tetragonal In2AgPS2 [#119], on the lattice of AgIn2AsS2 by HSE06 → computed Eg^dir 1.104 eV
trigonal CsGeSbBr6 [#149], on the lattice of CsSnSbBr6 by r2SCAN0 → computed Eg^dir 4.137 eV
rhombohedral Li2KP [#166] by HSE06 → computed Eg^dir 1.315 eV, directionally averaged hole effective mass (harmonic mean) 0.463 m_e
InAl4PAs4 [R3m], -0.75% uniaxial strain along [0001] by HISS → computed Eg^dir 2.302 eV